Calculated properties

| formula | space group | system | functional | remark | result |
|---|---|---|---|---|---|
| titanium(IV) sulfide | - | free-standing 2D crystal | SevenNet-l3i5 (machine-learned potential) | without LO-TO splitting | highest phonon wavenumber at q = 0 (without LO–TO splitting) 384 1/cm |
| TiPtSi2 | Pmmm | - | GGA-PBEsol | - | volume per atom 13.9 Å^3/atom |
| Mg3Pb4S3Se4 | R3m, #160 | strained +2.25% in shear between [11-20] and [0001] | HSE06 hybrid DFT | - | calculated min. direct gap 1.383 eV |
| K2NiF4-type C2S | - | at 16 GPa | GLLB-SC | - | electron effective mass 0.65 m_e |
| OsTa5 | Cmmm, #65 | - | r2SCAN meta-GGA | - | volume per atom 17.2 Å^3/atom |
| Ca6SSe3Te2 | C2/m, #12 | - | SevenNet-l3i5 (machine-learned potential) | - | volume per atom 28.0 Å^3/atom |
| AlCo5Mo2 | Amm2, #38 | - | r2SCAN meta-GGA | doubtful: it includes the strain energy of another functional's geometry | formation energy per atom 0.05 eV/atom |
| zinc tantalate | C2, #5 | -2.4% biaxial strain parallel to (001) | GGA-PBEsol | - | electron effective mass 0.94 m_e |
| CCoPdY2 | P4/mmm, #123 | +2% equibiaxial strain in (001), other strain components zero | DFT-LDA | - | near-Fermi-level density of states (DOS, window half-width ≈ 0.2 eV) 0.487 states/eV per atom |
| Nb8Re | I4/mmm | - | r2SCAN+rVV10 | - | near-Fermi-level density of states (DOS, window half-width ≈ 0.2 eV) 1.105 states/eV per atom |
| As4Ga5N | Imm2, #44 | - | PET-OMat-S (machine-learned potential) | - | shear modulus (VRH average) 42.00 GPa; modulus of elasticity (Hill average) 104.5 GPa; ν_VRH 0.244; Vickers hardness H_V from an empirical formula 6.342 GPa; longitudinal sound speed in the polycrystalline material 4.853 km/s; aggregate shear-wave velocity V_S 2.824 km/s |
| TaPtS2Se2 | P2/m | at 8 GPa | r2SCAN+rVV10 | - | calculated energy gap 0.00 eV |
| Fe2PtAl3 | P4/mmm | +1% uniaxial strain along [100] | r2SCAN meta-GGA | doubtful: the k-mesh, or the interpolation on it, may be too coarse | E_strain -0.242 meV/atom; uniaxial stress (tension positive) -0.236 GPa |
| Ge2NbSi4W2 | Fmm2, #42 | -1.5% [010] uniaxial strain | HSE06 hybrid DFT | - | calculated energy gap 0.00 eV |
| Ag3Au4 | Immm, #71 | - | EAM (force field) | - | volume per atom 16.8 Å^3/atom |
| AgCo2Zr2 | P4/mbm, #127 | - | r2SCAN meta-GGA | - | elastic stiffness constant C33 214.3 GPa; elastic stiffness constant C44 62.10 GPa; ν_VRH 0.324; longitudinal sound speed in the polycrystalline material 5.166 km/s; aggregate shear-wave velocity V_S 2.635 km/s; elastic Debye temperature θ_D 347.6 K |